Simulation summary

With r2SCAN+U, we obtain for BaMn3Ti18O38 (P-1) an elastic stiffness C45 of -5.0 GPa, an elastic stiffness C46 of -3.4 GPa and an elastic stiffness C56 of -8.8 GPa. Calculations on TiGe2F8 (C2/m) with r2SCAN+U+rVV10 (remark: elastically unstable) yield an elastic stiffness C44 of 0.1 GPa, an elastic stiffness C55 of 11.5 GPa, an elastic stiffness C66 of -3.3 GPa, an elastic stiffness C15 of 1.8 GPa, an elastic stiffness C25 of 4.9 GPa and an elastic stiffness C35 of 0.8 GPa. Calculations on ScPt2Zn2Ga2 (R-3m) with DFT-r2SCAN yield an elastic stiffness C11 of 200 GPa, an elastic stiffness C12 of 128 GPa, an elastic stiffness C13 of 84.8 GPa, an elastic stiffness C33 of 214 GPa, an elastic stiffness C44 of 23.3 GPa and an elastic stiffness C14 of -14.8 GPa. Calculations on C16H12N2O8Zn (Fdd2) with r2SCAN+rVV10 yield an elastic stiffness C11 of 23.1 GPa, an elastic stiffness C12 of 15.4 GPa, an elastic stiffness C13 of 10.1 GPa, an elastic stiffness C22 of 90.4 GPa, an elastic stiffness C23 of 26.9 GPa and an elastic stiffness C33 of 46.0 GPa. With r2SCAN+rVV10, we obtain for Rb2C6O4Br2·2H2O (P21/c) an elastic stiffness C11 of 24.8 GPa, an elastic stiffness C12 of 15.8 GPa, an elastic stiffness C13 of 16.9 GPa, an elastic stiffness C22 of 47.1 GPa, an elastic stiffness C23 of 18.6 GPa and an elastic stiffness C33 of 47.9 GPa. With DFT-r2SCAN, we obtain for Y6CoS5 (C2/m) an elastic stiffness C11 of 152 GPa, an elastic stiffness C12 of 43.3 GPa, an elastic stiffness C13 of 53.2 GPa, an elastic stiffness C22 of 146 GPa, an elastic stiffness C23 of 51.2 GPa and an elastic stiffness C33 of 140 GPa. With DFT-r2SCAN, we obtain for magnesium aluminum oxide (R3m) an elastic stiffness C11 of 379 GPa, an elastic stiffness C12 of 126 GPa, an elastic stiffness C13 of 96.8 GPa, an elastic stiffness C33 of 399 GPa, an elastic stiffness C44 of 94.8 GPa and an elastic stiffness C14 of 41.3 GPa. With DFT-r2SCAN, we obtain for Pd3Be (Cmcm) an elastic stiffness C11 of 225 GPa, an elastic stiffness C12 of 168 GPa, an elastic stiffness C13 of 133 GPa, an elastic stiffness C22 of 214 GPa, an elastic stiffness C23 of 161 GPa and an elastic stiffness C33 of 223 GPa.